* InAl2Se3 (C2/m): HSE06+D3 average volume per atom 27.1 Å³/atom
* CsLiMoO4 (P6_3): hybrid DFT (HSE06) average volume per atom 19.7 Å³/atom